Simulation summary

- substitutional N on the O site in amorphous Ga-Zn-O (Ga:Zn = 1:1), charge +1, as N bonded to an O, with O bonded to Zn at 2.00 Å, Zn at 2.12 Å, Zn at 2.22 Å, Zn at 2.44 Å, and N bonded to Ga at 1.91 Å, Ga at 2.06 Å, Zn at 2.06 Å: DFT-r2SCAN (remark: a learned potential made the glass; the holes would rather be in the valence band) interatomic distance of the O–N bond 1.560 Å, ω_max of the defect (harmonic, host fixed) 738 cm⁻¹, Bader charge on that O atom -0.88 e, Bader charge on that N atom -0.93 e